Task: estimate the HISS result for a Si dangling bond (backed by three O) near the interface of SiO2 on Si(001) (model 2) (2.6 Å into the amorphous SiO2 from interface 1, total charge 0, reaction: Si-H + H2O → Si-OH + H2) (remark: one path at one site in one model; not checked against measurements).
Answer: energy of the initial state with respect to a lone neutral passivated site and a free H<sub>2</sub>O molecule -0.14 eV and relative energy of the transition structure (zero: neutral passivated defect alone + gaseous H<sub>2</sub>O) 1.80 eV

Q: What does ωB97M-V//ωB97X-D3(BJ) give for CoO⁺ formation from gas-phase CoO<sub>2</sub> (e⁻ + CoO<sub>2</sub> → CoO⁺ + O + 2e⁻) (remark: not checked against measurements; a ground state's spin is unsure; spin-contaminated)?
A: The thermochemical threshold E<sub>th</sub>(0 K) is 12.01 eV.

Q: What does rev-vdW-DF2 give for solid Rh(C6H10)(C5H5) (C6H10 has SMILES C=CCCC=C) (molecular crystal, space group Pc, 2 formula units per primitive cell, hypothetical packing copied from the Co analogue, an ordered model of a disordered crystal)?
A: The crystal density is 1.750 g/cm^3 and the unique-axis cell parameter is 12.792 Å.

Q: What does r2SCAN+rVV10 + harmonic transition-state theory on rescaled rev-vdW-DF2 geometries and vibrations give for outward migration of hydrogen at Rh(110) (1.6 H atoms per nm², from the lowest-energy site 2.15–4.3 Å below the surface to the lowest-energy site up to 2.15 Å below it, without tunneling)?
A: The common logarithm of the first-order rate constant (s⁻¹) at 200 °C is 8.1, the common logarithm of the first-order rate constant (s⁻¹) at 300 °C is 9.0 and the common logarithm of the first-order rate constant (s⁻¹) at 400 °C is 9.5.

Task: estimate the PBEsol on HSE06 geometries result for the point defect v<sub>Al</sub> in sapphire (Al<sub>2</sub>O<sub>3</sub>) (charge +1, spin 1, about C1 symmetry, nucleus: Al with 6 O at 1.81 to 2.00 Å, 1.93 Å from the atom with the most spin) (remark: the state is in doubt; the isotropic part lacks core polarization).
Answer: isotropic hyperfine parameter a for ²⁷Al -8.18 MHz and b(²⁷Al) = (A<sub>∥</sub> − A<sub>iso</sub>)/2 0.39 MHz

Task: estimate the TASK result for O interstitial near the amorphous Al<sub>2</sub>O<sub>3</sub>/amorphous InGaZnO<sub>4</sub> interface (within amorphous InGaZnO<sub>4</sub>, 1.5 Å off interface 1, attached to 1 O in charge state q = +2, to 1 Al and 1 Ga in charge state q = -2) (remark: one site in one model; includes a wider rearrangement of the stack; not converged with the cell's size; its depth differs with its charge; the same calculation in HSE06 missed its lab check).
Answer: effective Hubbard correlation energy U of the defect at charge 0 0.44 eV

Task: estimate the transition-state theory on rev-vdW-DF2//r2SCAN+rVV10 result for bis(ethylcyclopentadienyl)ruthenium adsorbed on a full inhibitor layer of butanethiol (bound by BuSH → C4H9* + S* + ½ H2; 2.7 per nm²), less one molecule per cell, on bare W(110) surface (surface cell area 1.48 nm²) (remark: not checked against measurements; with estimated vibrations).
Answer: Arrhenius activation energy for molecular desorption (250 °C) 1.66 eV, log10 k<sub>des</sub> (k<sub>des</sub> in s⁻¹) for desorption of the intact molecule at 150 °C -1.2, log10 k<sub>des</sub> (k<sub>des</sub> in s⁻¹) for desorption of the intact molecule at 250 °C 2.7 and log10 k<sub>des</sub> (k<sub>des</sub> in s⁻¹) for desorption of the intact molecule at 350 °C 5.2

Task: estimate the r2SCAN-D4//ωB97X-D3(BJ) result for the gas-phase ion-pair formation e⁻ + Ti(MeCp)F3 → TiF3⁻ + MeCp⁺ + e⁻ (remark: not checked against measurements; a ground state's spin is unsure).
Answer: thermochemical threshold E<sub>th</sub>(0 K) 10.25 eV

Q: What does B2GP-PLYP-D3(BJ)//ωB97X-D3(BJ) give for the gas-phase dissociative electron attachment e⁻ + PMe2(SMe) → PMe(SMe)⁻ + CH3 (remark: not checked against measurements)?
A: The thermochemical threshold E<sub>th</sub>(0 K) is 1.78 eV.

Q: What does LAK on r2SCAN geometries give for an O atom (bonded to 2 Ga and 1 Zn at 1.86 to 2.00 Å) in low-density amorphous InGaZnO<sub>4</sub> (5.53 g/cm³) (pristine structure from quench run 2) (remark: such values missed their lab check; a learned potential made the glass)?
A: The C_Q (e²qQ/h) of ¹⁷O is 4.09 MHz.

Task: estimate the r2SCAN-D4//PBE0-D3(BJ) result for the gas-phase reaction InH2(NHtBu) → InH + tBuNH2 (remark: not checked against measurements).
Answer: Δ‡H at 298 K (one step) 176.0 kJ mol⁻¹

Q: What does HISS give for a silicon dangling bond back-bonded to three oxygen atoms near the interface of SiO<sub>2</sub> with Si<sub>0.75</sub>Ge<sub>0.25</sub>(001) coherently strained to Si (3.6 Å into the amorphous SiO2 from interface 2, total charge 0, reaction: Si-H + H2O → Si-OH + H2) (remark: one path at one site in one model; an end point may not be fully relaxed; the path dips below its start; the products have a lower arrangement; not checked against measurements)?
A: The energy difference between final and initial states, E<sub>f</sub> − E<sub>i</sub> is -0.42 eV.

Q: What does RPBE//r2SCAN+rVV10 give for the reaction Te (adatom) + Si (top layer) → Te (top layer) + Si (adatom) (incorporation of an adatom) on bare silicon (001) wafer surface, 2×1 reconstructed (2.36 nm² supercell) (remark: not checked against measurements)?
A: The reaction energy for incorporation (negative = exothermic) is 0.48 eV.

Q: What does DFT (PBEsol) give for CsCl-type RuAl (cell and coordinates from the r²SCAN meta-GGA)?
A: The mean Fermi velocity v<sub>F</sub> is 6.96 ×10⁵ m/s.

Q: What does r2SCAN-D4//ωB97X-D3(BJ) give for the gas-phase ion-pair formation e⁻ + TeMeBr → TeBr⁻ + CH3⁺ + e⁻ (remark: not checked against measurements)?
A: The thermochemical threshold E<sub>th</sub>(0 K) is 9.89 eV.

Task: estimate the DFT (r2SCAN) result for W-substituted Hf<sub>0.5</sub>Zr<sub>0.5</sub>O<sub>2</sub> in the non-polar orthorhombic Pbcn structure with 6.25% dopant and 3.12% compensating vacancies, both on the cation sublattice (fully relaxed, single Zr<sub>15</sub>Hf<sub>14</sub>W<sub>2</sub>O<sub>64</sub> SQS) (remark: not checked against measurements).
Answer: total energy relative to the ferroelectric orthorhombic phase (Pca21) 35.5 meV per formula unit

Task: estimate the rev-vdW-DF2 result for CH3CHCH2 adsorbed on Ni-terminated δ-Ni2Si(100) (axes b < a < c).
Answer: shortest adsorbate-to-substrate C–Ni bond distance 2.06 Å, longest C–H bond in the adsorbed species 1.10 Å and r<sub>max</sub>(C–C), adsorbate-internal bonds 1.50 Å

Q: What does DFT (LDA) give for wurtzite ZnO with Hf on 4.17% of the cation sites and compensating vacancies on 4.17% of the cation sites (stress-free, one quasi-random Zn44Hf2O48 cell) (remark: the same calculation in r2SCAN+rVV10 missed its lab check)?
A: The ε<sub>xx</sub>^∞ (x ⊥ c) is 4.86 and the optical dielectric constant along the c-axis is 4.93.

Task: estimate the RPBE//r2SCAN+rVV10 result for the etch step *OH + *OH → *O + H2O(g) (H2O forming from OH and a neighbouring OH; once the site has reacted with 2 HF) on uncovered amorphous HfO<sub>2</sub> surface (1.19 nm² supercell) (remark: not checked against measurements; one patch of a glass that a learned potential made; other bonds change too; the initial surface may have a lower form).
Answer: ΔE<sub>rxn</sub> (separated products, best site found) 0.46 eV

Task: estimate the transition-state theory on HSE06-D3(BJ)//r2SCAN+rVV10 result for the reaction O-H* + Ru(EtCp)2 → O-Ru(EtCp)* + EtCpH (Ru(EtCp)2 = bis(ethylcyclopentadienyl)ruthenium) at a full inhibitor layer of acetic acid (bound by AcOH + OH* → C2H3O2* + H2O; 3.9 per nm²), less one molecule per cell, on amorphous Ta<sub>2</sub>O<sub>5</sub> with 4.7 OH/nm² (1.27 nm² supercell, gas pressure 10 Pa) (remark: not checked against measurements; no saddle was found; one patch of a glass that a learned potential made; the products lie above the transition state; the slab has a lower form; with estimated vibrations).
Answer: base-10 logarithm of the reactive sticking coefficient, 250 °C -11.9

Task: estimate the DFT (r2SCAN) result for the alloy Cu<sub>0.667</sub>Zn<sub>0.333</sub> with atoms randomly distributed on an fcc lattice.
Answer: average Bader atomic charge of Cu -0.08 e and average Bader atomic charge of Zn 0.15 e

Q: What does rev-vdW-DF2 give for the CoSi<sub>2</sub>(110) slab with one As atom substituted at the Co site 3.8 Å below its Co/Si-terminated surface (remark: this method missed its lab check on pure metals)?
A: The formation energy of substitutional As on the Co site relative to AsH<sub>3</sub>(g) − 3/2 H<sub>2</sub>(g) and ferromagnetic Co(s) is 1.58 eV.

Task: estimate the rev-vdW-DF2//r2SCAN+rVV10 result for bis(dimethylamino)dimethylsilane adsorbed on Cu<sub>2</sub>O(100) surface bearing 5.6 bridging OH groups per nm², representing the native oxide of copper (surface cell area 1.43 nm²) (remark: not checked against measurements).
Answer: adsorption energy of the intact molecule, negative when bound -0.87 eV

Q: What does r2SCAN+rVV10 give for wurtzite AlN containing 33.3 at.% lutetium relative to total cations (zero stress, one Al<sub>32</sub>Lu<sub>16</sub>N<sub>48</sub> special quasirandom structure (SQS), single-domain) (remark: not checked against measurements)?
A: The elastic stiffness C<sub>11</sub> is 284 GPa, the elastic stiffness C<sub>12</sub> is 139 GPa, the elastic stiffness C<sub>13</sub> is 128 GPa, the elastic stiffness C<sub>33</sub> is 228 GPa and the elastic stiffness C<sub>44</sub> is 89 GPa.

Q: What does scalar-relativistic r2SCAN give for an isolated Zn⁰–As⁰ atom pair (most stable electronic state found)?
A: The E<sub>HOMO</sub> at R = 1.2 Å is -6.15 eV, the E<sub>HOMO</sub> at R = 1.3 Å is -5.89 eV, the E<sub>HOMO</sub> at R = 1.4 Å is -5.68 eV, the E<sub>HOMO</sub> at R = 1.5 Å is -5.48 eV, the E<sub>HOMO</sub> at R = 1.6 Å is -5.31 eV and the E<sub>HOMO</sub> at R = 1.8 Å is -5.00 eV.

Task: estimate the r2SCAN+rVV10 result for the reaction B-O + H2O → B-OH + H-O of one molecule with one B-O bond in borophosphosilicate glass (BPSG) with 3 B and 2 P atoms per 14 Si atoms (Si<sub>28</sub>B<sub>6</sub>P<sub>4</sub>O<sub>75</sub> cell) (in the product state for a representative 1.37 Å B–O bond, attacked B coordinated by 3 O, leaving O by 1 B and 1 Si at 138° to the bond) (remark: the glass is a bond-switching model).
Answer: QTAIM charge of the attacked B center 2.43 e, Bader charge on the leaving O atom -1.47 e, Bader charge of the molecule-derived O -1.45 e and q<sub>Bader</sub>(transferred H) 0.67 e

Q: What does PBEsol ΔSCF on r2SCAN+rVV10 geometries give for an N atom (in C8H21HfN2O; bonded to 2 C and Hf; one of 2 alike) of the adsorbed product of the step O-Hf(NEt2)3* + H2O → O-Hf(NEt2)2(OH)* + HNEt2 (earlier: Hf(NEt2)4 binds at O-H and loses NEt2 as HNEt2) on α-cristobalite SiO<sub>2</sub>(101) surface with 4.9 single silanol groups per nm² (θ = 0.61 nm⁻²) (remark: its lab check passed, but had no case like this; the product may have lower forms)?
A: The N 1s binding energy (referenced to the vacuum level of the adsorbate-free surface, calibrated to one measured line) is 402.76 eV.

Q: What does HSE06 (relaxed in HSE06) give for Cl on O's site in amorphous Ga-Zn oxide (Ga:Zn = 1:2) (at an O site originally bonded to Ga at 1.89 Å, Zn at 1.96 Å, Zn at 2.01 Å, Zn at 2.02 Å, Fermi level at the conduction band minimum, against ½Cl2 and ½O2) (remark: a learned potential made the glass; not checked against measurements; one site in one model; the ion has left its site, so it's more like an interstitial near a neutral vacancy; includes a lasting rearrangement of the glass)?
A: The ΔE<sub>f</sub> (charge -1) is 2.58 eV.

Task: estimate the ωB97M-V/SMD//B3LYP-D4 result for the first intermediate in the aqueous cleavage of the Ge-Ge bond of GeH(GeH3)F-GeH3 (a cluster model of germanium) by water (3 further explicit waters, in pure water, associative path; at this point: adduct).
Answer: Wiberg bond index of the Ge–Ge bond to the leaving group 0.97, IAO charge on the central Ge atom 0.58 e, IAO partial charge of the leaving germanium atom 0.27 e and new-bond Ge–O Wiberg index 0.17

Q: What does rev-vdW-DF2 give for V6C5 [P3112] (remark: not checked against measurements)?
A: The heat of formation at 298 K from harmonic phonons is -0.646 eV/atom.

Task: estimate the a collision-limit estimate on PBE0-D3(BJ) result for the gas-phase reaction Mg(NCO)2 → Mg(NCO) + NCO (remark: not checked against measurements).
Answer: maximum possible log10 k∞ at 200 °C, k∞ in s⁻¹ -30.5, maximum possible log10 k∞ at 300 °C, k∞ in s⁻¹ -21.9 and maximum possible log10 k∞ at 400 °C, k∞ in s⁻¹ -15.9

Task: estimate the a mean-field microkinetic model on r2SCAN+rVV10//rev-vdW-DF2 (worse than guessing on published processes) result for thermal ALD of Al3Ti on Al-terminated Al3Ti(110) from TiF4, then AlH3(N(CH3)3) (doses: 10 Pa for 2 s then 100 Pa for 10 s, with 5 s purges) (remark: this model missed its lab check; some by-products' volatility is assumed; saturation is unsure, as dense layers rebuild the surface; the cycles deposit an excess of the co-reactant's metal, off the film's composition, with solid AlF3 favoured; the co-reactant alone keeps depositing its own metal).
Answer: net Al growth per cycle at 200 °C 1.3e+06 atoms/nm², net Ti growth per cycle at 200 °C 1.4 atoms/nm², net Al growth per cycle at 300 °C 1.2e+07 atoms/nm² and net Ti growth per cycle at 300 °C 3.5 atoms/nm²